- AuCu5Pt2 in I4/mmm: r²SCAN bulk modulus 188 GPa
- Ba2Pd6GaSn in C2/m: r²SCAN states at the Fermi level 0.35 per eV per atom
- In7Mg12Ba2 in P-3: r²SCAN volume 27 Å³ per atom
- C15H10F3N5O2 in P-1: r2SCAN+rVV10 nearest neighbours (H–N) 1.01 Å, nearest neighbours (C–H) 1.08 Å, nearest neighbours (O–N) 1.23 Å, nearest neighbours (C–N) 1.32 Å, nearest neighbours (C–F) 1.34 Å, nearest neighbours (N–N) 1.34 Å
- Sn2AgSb3 in Cc, 119Sn Mössbauer spectroscopy: r2SCAN+rVV10 mean isomer shift against CaSnO3 or SnO2 2.09 mm/s
- AuCu6Si2 in C2/m: r²SCAN elastic constant (C11) 239 GPa, elastic constant (C12) 101 GPa, elastic constant (C13) 115 GPa, elastic constant (C22) 238 GPa, elastic constant (C23) 129 GPa, elastic constant (C33) 144 GPa
- TaFeO4 in C2/m: HSE sizes of the largest moments within atomic spheres (Fe) 3.96 μB, sizes of the largest moments within atomic spheres (O) 0.10 μB [experiment: TaFeO4 (P42/mnm): ordered moment 2.96 μB (for Fe, 77 K)]
- Ca2BiSbO6 in R3: r2SCAN + spin-orbit coupling valence spin splitting 0.00 meV, conduction spin splitting 76 meV, conduction spin splitting coefficient α 0.51 eV Å
- BiNdBa2O6 in C2/m: r²SCAN mean Bader charge (Ba) 1.59 e, mean Bader charge (Nd) 2.18 e, mean Bader charge (Bi) 2.59 e, mean Bader charge (O) -1.32 e
- CrLi5Br4Cl4 in Cmmm: r2SCAN+U electron mass (along a) 11 m_e, electron mass (along c) 11 m_e
- MnSrP in P4/nmm: r2SCAN+rVV10 energy of formation -0.9 eV per atom
- Zn2Eu2As3 in C2/m: r²SCAN absorption of a small sphere in water (400 to 700 nm) 7.2 μm²/μm³, absorption of a small sphere in water (700 to 1350 nm) 3.8 μm²/μm³